Calculated properties

r2SCAN run on Sr2YAg2 (P4/mbm), substitutional Cd impurity at the Ag site (Cd_Ag), 1 in 12 finished: lattice constant a = 8.167 Å, lattice constant c = 4.760 Å, mean distance from the doped site to its 9 nearest neighbours = 3.340 Å, change in volume per atom = 0.934 %
r2SCAN run on silver nickelate (C2/c), (0 0 1) face, 5.0 Å film finished: surface energy = 0.6 J/m²
r2SCAN+SOC run on Y3Zn2Al7 (R-3m) (remark: doubtful) finished: density of states within about 0.4 eV of the Fermi level = 0.313 states/eV per atom
HSE06 run on FrRb2TaTe4 (I-42m), (001) surface, 9.2 Å film finished: electron affinity = 3.1 eV
PBEsol run on IrRhCoCu (P3m1), (11-20) surface, 5.3 Å film finished: theoretical band gap = 0.0 eV
GW (G0W0 from PBEsol) run on K2NaAg3C6N6 (P-31m), neutral Na antisite on the Ag site (Na_Ag), 36-atom cell finished: theoretical widest gap near the Fermi level = 4.562 eV, theoretical gap between filled and empty levels = 4.562 eV
HSE06 run on Ca3La3Pd4 (C2) finished: density of states within about 0.4 eV of the Fermi level = 0.607 states/eV per atom
PET-MAD-S 1.6 (machine-learned potential) run on Ba2SrIn2As4 (P-1), substitutional Ge impurity at the As site (Ge_As) (3-fold site), 1 in 16 finished: substitution energy = 1.1 eV
vdW-DF-cx run on CsLaSnF6 (P321) finished: mean electron mass = 3.03 electron masses
r2SCAN run on Rh4CuZnGa2 (P4/mmm), In substituting for Ga (site 2 of 2), 1 in 8 finished: density of states within about 0.4 eV of the Fermi level = 0.591 states/eV per atom
r2SCAN run on Ti4AuZnC2 (P-6m2), (11-20) face, 4.5 Å film finished: density of states within about 0.2 eV of the Fermi level = 0.729 states/eV per atom
PBEsol run on Sc4HfAl2 (R-3m), (11-20) face, 9.6 Å film finished: density of states within about 0.2 eV of the Fermi level = 1.236 states/eV per atom
r2SCAN run on Sr5Pb3F (Fmmm), O substituting for F, 1 in 4 finished: density of states within about 0.4 eV of the Fermi level = 0.586 states/eV per atom
optB86b-vdW run on CuO (P42/mmc), Br substituting for O, 1 in 16 (remark: doubtful: it includes the strain energy of another functional's geometry) finished: substitution energy = 2.5 eV
rev-vdW-DF2 run on TiSnS4 (P3m1), neutral S interstitial (S_i), 36-atom cell, from the pure elements finished: defect formation energy = 0.6 eV
PBEsol run on Mg2GaPN4 (Pmn21) finished: shear modulus (Hill average) = 82.48 GPa, Young's modulus (Hill average) = 211.9 GPa, Poisson's ratio (Hill average) = 0.284
r2SCAN+rVV10 run on NiPSe3 (C2/m) (remark: not the ground state) finished: largest spin moment on one atom = 1.363 μB
MACE-MPA-0 (machine-learned potential) run on RbSe (P31m), substitutional Te impurity at the Se site (Te_Se) (site 2 of 2), 1 in 18 finished: substitution energy = 0.1 eV
SevenNet-0 (machine-learned potential) run on KPbP (P6_3mc), neutral Pb vacancy (V_Pb), 24-atom cell, from the pure elements finished: defect formation energy = 1.4 eV
PBEsol run on HfTa3C2 (P-3m1) finished: density of states within about 0.4 eV of the Fermi level = 0.526 states/eV per atom
BEEF-vdW run on ZrNi4P2 (P4_2/mnm) finished: density of states within about 0.4 eV of the Fermi level = 0.711 states/eV per atom
PBEsol run on TiPt2Zn2 (C2/m) finished: density of states within about 0.2 eV of the Fermi level = 0.557 states/eV per atom, shear modulus (Hill average) = 48.73 GPa, Young's modulus (Hill average) = 134.4 GPa, Poisson's ratio (Hill average) = 0.379, longitudinal speed of sound in a polycrystal = 4.366 km/s, transverse speed of sound in a polycrystal = 1.927 km/s
PBEsol run on LaNiBN (P4/nmm), (1 0 0) face, 3.7 Å film (remark: doubtful) finished: density of states within about 0.2 eV of the Fermi level = 0.563 states/eV per atom
r2SCAN+D3(BJ)-ATM run on Ti2Si3C5 (Imm2), neutral interstitial H (H_i), 50-atom cell finished: theoretical widest gap near the Fermi level = 1.146 eV, theoretical gap between filled and empty levels = 0.000 eV